Simulation summary

Nb4NiAs (P4/mcc, no. 124), zirconium replacing niobium (Zr_Nb), site fraction 1/16 / GGA-PBEsol / energy of substitution -0.33 eV
thenardite-type Cd2SiO4(001) surface, d_slab = 8.9 Å / HSE / mean nearest-neighbour (NN) spacing 1.810 angstrom / distance between the top and bottom atomic planes of the slab 7.529 angstrom / shortest interatomic distance 1.634 angstrom